[r2SCAN] Mg3ZrPd12 (P4/mmm): absorption cross section per unit volume of a small sphere in water from 400 to 700 nm = 15 μm²/μm³, absorption cross section per unit volume of a small sphere in water from 700 to 1350 nm = 6.4 μm²/μm³